{"compound": "F_O in an amorphous-HfO₂ stack between TiN(111) electrodes carrying 5.2×10¹⁴ additional O per cm²", "system": "1.9 Å from the terminating plane of the electrode at interface 1, local bonding 1 Hf + 3 Ti, density per area 8.6×10¹³ cm⁻²", "method": "LAK", "remark": "one site in one model; the defect moves or rebonds away from this site; includes a wider rearrangement of the stack; not checked against measurements", "defect formation energy at the electrode Fermi level, referenced to F₂ and O₂ molecules [eV]": -1.37}
{"compound": "substitutional H at the O site in amorphous HfO₂ between two Ru(0001) electrodes", "system": "1.0 Å from the terminating plane of the electrode at interface 1, local bonding 3 Hf + 1 Ru, density per area 10.5×10¹³ cm⁻²", "method": "r2SCAN", "remark": "one site in one model; the defect moves or rebonds away from this site; not checked against measurements", "defect formation energy at the electrode Fermi level, referenced to H₂ and O₂ molecules [eV]": 3.49}
{"compound": "O vacancy in a stack of orthorhombic Hf0.5Zr0.5O2 between W(001) electrodes with 6.0 more O per nm²", "system": "1.4 Å from the terminating plane of the electrode at interface 2, local bonding 1 Hf + 2 W, density per area 7.5×10¹³ cm⁻²", "method": "PBEsol", "remark": "one site in one model; the defect moves or rebonds away from this site; includes another atom's leaving its site; not checked against measurements", "formation energy with the electron reservoir at the electrode Fermi level and O₂ molecules as the atomic reservoir [eV]": 3.69, "scavenging energy for moving this site's O to an interstitial site inside the electrode (negative = favourable) [eV]": 3.35, "energy change on moving this site's O atom to the closer interface (negative if energetically favorable) [eV]": 0.29}
{"compound": "vacant O site in a stack of non-crystalline HfO₂ between W(110) contacts", "system": "amorphous HfO₂ region, 4.1 Å away from the last atomic plane of the electrode at interface 1, bonded to 4×Hf, 8.8×10¹³ cm⁻²", "method": "LAK", "remark": "one site in one model; includes a wider rearrangement of the stack; not checked against measurements", "formation energy with the electron reservoir at the electrode Fermi level and O₂ molecules as the atomic reservoir [eV]": 5.21, "scavenging energy for moving this site's O to an interstitial site inside the electrode (negative = favourable) [eV]": 5.87, "energy change on moving this site's O atom to the closer interface (negative if energetically favorable) [eV]": 0.91}
{"compound": "N on O's site in a stack of amorphous Al2O3 between Mo(110) electrodes with 6.2 more O per nm²", "system": "1.0 Å from the electrode's outer plane at interface 1, at a site bonded to 1 Al + 3 Mo, 8.9×10¹³ per cm²", "method": "HSE06", "remark": "one site in one model; the defect moves or rebonds away from this site; includes a wider rearrangement of the stack; not checked against measurements", "defect formation energy at the electrode Fermi level, referenced to N₂ and O₂ molecules [eV]": 2.05}
{"compound": "substitutional Al_Zr defect in an o-Hf₀.₅Zr₀.₅O₂ stack with TiN(111) contacts on both sides and 5.6×10¹⁴ cm⁻² of additional O", "system": "7-fold O-coordinated site in o-Hf₀.₅Zr₀.₅O₂, 5.4 Å from the outer electrode plane at interface 1, 6.3×10¹³ cm⁻²", "method": "LAK", "remark": "one site in one model; not checked against measurements", "defect formation energy with EF at the electrode's Fermi level, referenced to bulk fcc Al and hcp Zr [eV]": 1.13}
{"compound": "interstitial H in a metal/insulator/metal stack of amorphous SiO₂ between Ru(0001) electrodes, with 1.1 more O per nm²", "system": "interface 1, 6.2 Å from the electrode's outermost plane, within the amorphous SiO₂, 10.5×10¹³ per cm²", "method": "HSE06", "remark": "one site in one model; the defect moves or rebonds away from this site; run without spin; only one void was searched; not checked against measurements", "formation energy with the electron reservoir at the electrode Fermi level and H₂ molecules as the atomic reservoir [eV]": 1.08}
{"compound": "Cl_O in an amorphous-HfO₂ stack between TaN(001) electrodes carrying 4.8×10¹⁴ additional O per cm²", "system": "2.0 Å from the terminating plane of the electrode at interface 1, local bonding 2 Hf + 1 Ta, density per area 8.0×10¹³ cm⁻²", "method": "r2SCAN", "remark": "one site in one model; includes a wider rearrangement of the stack; not checked against measurements", "defect formation energy at the electrode Fermi level, referenced to Cl₂ and O₂ molecules [eV]": 3.43}
{"compound": "O on N's site in a stack of monoclinic ZrO2(010) between TiN(001) electrodes with 5.5 more O per nm²", "system": "4.3 angstrom beneath interface no. 1 within the electrode, bonding partners 6 Ti, 9.2×10¹³ per square centimetre", "method": "r2SCAN", "remark": "one site in one model; not checked against measurements", "defect formation energy at the electrode Fermi level, referenced to O₂ and N₂ molecules [eV]": -1.65}
{"compound": "O vacancy in a stack of monoclinic HfO₂(010) sandwiched between Mo(110) electrodes", "system": "in the m-HfO₂ dielectric, 9.6 Å from the terminating plane of the electrode at interface 2, first shell of 3 Hf, density per area 9.4×10¹³ cm⁻²", "method": "LAK", "remark": "one site in one model; not checked against measurements", "formation energy with the electron reservoir at the electrode Fermi level and O₂ molecules as the atomic reservoir [eV]": 6.78, "scavenging energy for moving this site's O to an interstitial site inside the electrode (negative = favourable) [eV]": 6.17, "energy change on moving this site's O atom to the closer interface (negative if energetically favorable) [eV]": 1.85}
{"compound": "extra O atom at an interstitial site in a stack of monoclinic HfO₂(001) between Ti₃AlC(001) electrodes", "system": "defect in the m-HfO₂ layer, 7.6 Å away from the electrode's terminating plane at interface 1, at a density of 7.5 × 10¹³ cm⁻²", "method": "r2SCAN", "remark": "one site in one model; the defect moves or rebonds away from this site; a lone defect's would differ; far spins add noise; only one void was searched; not checked against measurements", "formation energy with the electron reservoir at the electrode Fermi level and O₂ molecules as the atomic reservoir [eV]": -4.90}